{"compound": "corundum (Al2O3)", "system": "chromium-on-aluminum substitution (Cr_Al), charge -1, spin 2, about C1 symmetry, nucleus: O with 3 Al at 1.79 to 1.91 Å and 1 Cr at 2.04 Å, 2.04 Å from the atom with the most spin", "method": "DD-PBE0 on HSE06 geometries", "isotropic hyperfine parameter a for ¹⁷O [MHz]": -7.84, "anisotropic ¹⁷O hyperfine coupling constant b (A∥ = a + 2b) [MHz]": -0.96, "¹⁷O quadrupolar coupling constant C_Q [MHz]": 2.39, "spin density integrated over the atom's Voronoi cell [electrons]": 0.069}
{"compound": "tetragonal SrTiO3", "system": "mercury-on-titanium substitution (Hg_Ti), charge -1, spin 1/2, about C1 symmetry, nucleus: O with 1 Ti at 1.91 Å, 1 Hg at 2.09 Å and 4 Sr at 2.56 to 3.04 Å, 2.09 Å from the atom with the most spin, mean of 2 alike", "method": "DD-PBE0 on HSE06 geometries", "remark": "this charge is never the stable one; some of the distortion may be the host's own", "isotropic hyperfine parameter a for ¹⁷O [MHz]": -49.6, "anisotropic ¹⁷O hyperfine coupling constant b (A∥ = a + 2b) [MHz]": -27.8, "¹⁷O quadrupolar coupling constant C_Q [MHz]": -6.26, "spin density integrated over the atom's Voronoi cell [electrons]": 0.166}
{"compound": "baddeleyite (ZrO2)", "system": "manganese-on-zirconium substitution (Mn_Zr), charge +2, spin 1/2, about C1 symmetry, nucleus: O with 1 Mn at 1.84 Å and 2 Zr at 2.11 to 2.19 Å, 1.84 Å from the atom with the most spin", "method": "hybrid DFT (HSE06)", "remark": "the ground state is unsure; may be spin-contaminated", "isotropic hyperfine parameter a for ¹⁷O [MHz]": 3.33, "anisotropic ¹⁷O hyperfine coupling constant b (A∥ = a + 2b) [MHz]": 14.4, "¹⁷O quadrupolar coupling constant C_Q [MHz]": -4.70, "asymmetry of the EFG tensor": 0.17, "spin density integrated over the atom's Voronoi cell [electrons]": 0.015, "net s-electron spin within the atom's projector augmented-wave sphere [electrons]": -0.001}
{"compound": "B1 MgO", "system": "fluorine-on-oxygen substitution adjacent to a fluorine-on-oxygen substitution (F_O–F_O), charge +1, spin 1/2, about D2h symmetry, nucleus: O with 6 Mg at 2.10 Å, 4.77 Å from the atom with the most spin, mean of 2 alike", "method": "DD-PBE0 on HSE06 geometries", "remark": "this charge is never the stable one", "isotropic hyperfine parameter a for ¹⁷O [MHz]": -11.6, "anisotropic ¹⁷O hyperfine coupling constant b (A∥ = a + 2b) [MHz]": -0.32, "¹⁷O quadrupolar coupling constant C_Q [MHz]": -0.40, "spin density integrated over the atom's Voronoi cell [electrons]": 0.003}
{"compound": "3C-GaP", "system": "nitrogen-on-phosphorus substitution adjacent to an oxygen-on-phosphorus substitution (N_P–O_P), charge 0, spin 1/2, about Cs symmetry, nucleus: O with 3 Ga at 1.98 to 2.00 Å, part of the defect, 3.08 Å from the atom with the most spin", "method": "DD-PBE0 on HSE06 geometries", "isotropic hyperfine parameter a for ¹⁷O [MHz]": -95.0, "anisotropic ¹⁷O hyperfine coupling constant b (A∥ = a + 2b) [MHz]": -5.52, "¹⁷O quadrupolar coupling constant C_Q [MHz]": 6.75, "spin density integrated over the atom's Voronoi cell [electrons]": 0.072}
{"compound": "Hf1 O4 Si1", "space_group": "I4_1/amd, tetragonal", "system": "lanthanum-on-hafnium substitution adjacent to antisite silicon on the hafnium sublattice (La_Hf–Si_Hf), charge -2, spin 1/2, about C1 symmetry, nucleus: O with 1 Si at 1.60 Å and 1 Hf at 2.10 Å, 2.6 Å from the atom with the most spin", "method": "PBEsol on HSE06 geometries", "isotropic hyperfine parameter a for ¹⁷O [MHz]": -56.1, "anisotropic ¹⁷O hyperfine coupling constant b (A∥ = a + 2b) [MHz]": -4.78, "¹⁷O quadrupolar coupling constant C_Q [MHz]": -2.40, "spin density integrated over the atom's Voronoi cell [electrons]": 0.048}
{"compound": "hexagonal La2O3", "system": "nickel-on-lanthanum substitution (Ni_La), charge +1, spin 2, about Cs symmetry, nucleus: O with 1 Ni at 1.93 Å and 3 La at 2.35 Å, 1.93 Å from the atom with the most spin", "method": "r²SCAN on HSE06 geometries", "remark": "a lower, rearranged state exists; in a test radical the isotropic part was over 25% off the all-electron value", "isotropic hyperfine parameter a for ¹⁷O [MHz]": -15.0, "anisotropic ¹⁷O hyperfine coupling constant b (A∥ = a + 2b) [MHz]": -6.24}
{"compound": "monoclinic HfO2", "system": "tin-on-hafnium substitution adjacent to a tantalum-on-hafnium substitution (Sn_Hf–Ta_Hf), charge 0, spin 1/2, about C1 symmetry, nucleus: O with 1 Ta at 2.10 Å, 2 Hf at 2.14 to 2.23 Å and 1 Sn at 2.41 Å, 2.41 Å from the atom with the most spin", "method": "PBEsol on HSE06 geometries", "remark": "this charge is never the stable one", "isotropic hyperfine parameter a for ¹⁷O [MHz]": -36.1, "anisotropic ¹⁷O hyperfine coupling constant b (A∥ = a + 2b) [MHz]": -3.88, "spin density integrated over the atom's Voronoi cell [electrons]": 0.048}
{"compound": "zinc monoxide", "system": "Tc incorporated on the Zn sublattice, charge +2, spin 1/2, about Cs symmetry, nucleus: O with 1 Tc at 1.90 Å and 3 Zn at 2.05 to 2.10 Å, 1.9 Å from the atom with the most spin, mean of 2 alike", "method": "DD-PBE0 on HSE06 geometries", "remark": "the ground state is unsure", "isotropic hyperfine parameter a for ¹⁷O [MHz]": 0.57, "anisotropic ¹⁷O hyperfine coupling constant b (A∥ = a + 2b) [MHz]": -4.37, "¹⁷O quadrupolar coupling constant C_Q [MHz]": 4.28, "spin density integrated over the atom's Voronoi cell [electrons]": 0.012}
{"compound": "Hf1 O4 Zr1", "space_group": "Pc, monoclinic", "system": "strontium-on-hafnium substitution adjacent to a tantalum-on-hafnium substitution (Sr_Hf–Ta_Hf), polar orthorhombic phase, Hf and Zr in alternate (001) planes, charge 0, spin 1/2, about C1 symmetry, nucleus: O with 1 O at 2.08 Å, 2 Zr at 2.20 to 2.33 Å and 2 Hf at 2.21 to 2.24 Å, 2.08 Å from the atom with the most spin", "method": "DD-PBE0 on HSE06 geometries", "remark": "this charge is never the stable one", "isotropic hyperfine parameter a for ¹⁷O [MHz]": -70.2, "anisotropic ¹⁷O hyperfine coupling constant b (A∥ = a + 2b) [MHz]": -59.2, "¹⁷O quadrupolar coupling constant C_Q [MHz]": -5.46, "spin density integrated over the atom's Voronoi cell [electrons]": 0.359}
{"compound": "monoclinic Ga2O3", "system": "lithium-on-gallium substitution adjacent to an oxygen monovacancy (Li_Ga–V_O), charge -1, spin 1/2, on the O site with 3 Ga at a mean 1.91 Å and the Ga site with 6 O at a mean 2.00 Å, about C1 symmetry, nucleus: O with 3 Ga at 1.85 to 1.91 Å, 3.45 Å from the atom with the most spin", "method": "DD-PBE0 on HSE06 geometries", "remark": "this charge is never the stable one", "isotropic hyperfine parameter a for ¹⁷O [MHz]": -14.2, "anisotropic ¹⁷O hyperfine coupling constant b (A∥ = a + 2b) [MHz]": -2.23, "¹⁷O quadrupolar coupling constant C_Q [MHz]": 6.87, "spin density integrated over the atom's Voronoi cell [electrons]": 0.018}
{"compound": "cubic Y2O3", "space_group": "Ia-3", "system": "Ge on Y's site next to Si on Y's site, charge +1, spin 1/2, on the Y site with 6 O at a mean 2.28 Å and the Y site with 6 O at a mean 2.28 Å, about C1 symmetry, nucleus: O with 3 Y at 2.17 to 2.24 Å, 2.59 Å from the atom with the most spin, the lower in isotropic coupling's size of 2 such", "method": "r²SCAN on HSE06 geometries", "remark": "this charge is never the stable one; in a test radical the isotropic part was over 25% off the all-electron value", "isotropic hyperfine parameter a for ¹⁷O [MHz]": -43.6, "anisotropic ¹⁷O hyperfine coupling constant b (A∥ = a + 2b) [MHz]": -10.1}
{"compound": "rutile SnO2", "space_group": "P42/mnm", "system": "Ir on Sn's site, charge +2, spin 1/2, about D2h symmetry, nucleus: O with 3 Sn at 2.05 to 2.08 Å, 3.8 Å from the atom with the most spin, mean of 4 alike", "method": "r²SCAN on HSE06 geometries", "remark": "in a test radical the isotropic part was over 25% off the all-electron value", "isotropic hyperfine parameter a for ¹⁷O [MHz]": -3.50, "anisotropic ¹⁷O hyperfine coupling constant b (A∥ = a + 2b) [MHz]": -1.37}
{"compound": "rutile TiO2", "system": "ruthenium-on-titanium substitution (Ru_Ti), charge +2, spin 1, about C2 symmetry, nucleus: O with 1 Ru at 1.80 Å and 2 Ti at 2.13 Å, 1.8 Å from the atom with the most spin", "method": "r²SCAN on HSE06 geometries", "remark": "in a test radical the isotropic part was over 25% off the all-electron value", "isotropic hyperfine parameter a for ¹⁷O [MHz]": -6.79, "anisotropic ¹⁷O hyperfine coupling constant b (A∥ = a + 2b) [MHz]": -10.2}
{"compound": "hexagonal GeO2", "system": "aluminum-on-germanium substitution adjacent to a fluorine-on-oxygen substitution (Al_Ge–F_O), charge +1, spin 1/2, about C1 symmetry, nucleus: O with 1 Al at 1.82 Å and 1 Ge at 1.84 Å, with the most spin", "method": "hybrid DFT (HSE06)", "remark": "HSE06, which gave the structure, may spread the hole too far", "isotropic hyperfine parameter a for ¹⁷O [MHz]": -50.1, "anisotropic ¹⁷O hyperfine coupling constant b (A∥ = a + 2b) [MHz]": -122, "¹⁷O quadrupolar coupling constant C_Q [MHz]": -12.5, "asymmetry of the EFG tensor": 0.77, "spin density integrated over the atom's Voronoi cell [electrons]": 0.815, "net s-electron spin within the atom's projector augmented-wave sphere [electrons]": 0.012}
{"compound": "alpha-quartz SiO2", "system": "sulfur-on-oxygen substitution adjacent to a zirconium-on-silicon substitution (S_O–Zr_Si), charge +1, spin 1/2, about C1 symmetry, nucleus: O with 2 Si at 1.60 to 1.62 Å, 3.05 Å from the atom with the most spin, the higher in isotropic coupling's size of 2 such", "method": "hybrid DFT (HSE06)", "isotropic hyperfine parameter a for ¹⁷O [MHz]": -2.28, "anisotropic ¹⁷O hyperfine coupling constant b (A∥ = a + 2b) [MHz]": -4.12, "¹⁷O quadrupolar coupling constant C_Q [MHz]": -5.32, "asymmetry of the EFG tensor": 0.30, "spin density integrated over the atom's Voronoi cell [electrons]": 0.023, "local p-channel spin population (PAW-sphere projection) [electrons]": 0.019}
{"compound": "ZrSiO4", "space_group": "I41/amd", "system": "F on O's site next to La on Zr's site, charge +1, spin 1/2, about C1 symmetry, nucleus: O with 1 Si at 1.60 Å, 1 Zr at 2.14 Å and 1 La at 2.45 Å, 2.43 Å from the atom with the most spin", "method": "hybrid DFT (HSE06)", "remark": "the defect's images may have set the spin's place", "isotropic hyperfine parameter a for ¹⁷O [MHz]": -4.89, "anisotropic ¹⁷O hyperfine coupling constant b (A∥ = a + 2b) [MHz]": -14.3, "¹⁷O quadrupolar coupling constant C_Q [MHz]": 3.42, "asymmetry of the EFG tensor": 0.64, "spin density integrated over the atom's Voronoi cell [electrons]": 0.078, "net s-electron spin within the atom's projector augmented-wave sphere [electrons]": 0.001}
{"compound": "bixbyite In2O3", "space_group": "Ia-3", "system": "C on O's site next to Ti on In's site, charge +2, spin 1/2, on the In site with 6 O at a mean 2.19 Å, about C1 symmetry, nucleus: O with 4 In at 2.11 to 2.25 Å, 3.45 Å from the atom with the most spin", "method": "r²SCAN on HSE06 geometries", "remark": "in a test radical the isotropic part was over 25% off the all-electron value", "isotropic hyperfine parameter a for ¹⁷O [MHz]": -10.6, "anisotropic ¹⁷O hyperfine coupling constant b (A∥ = a + 2b) [MHz]": -4.03}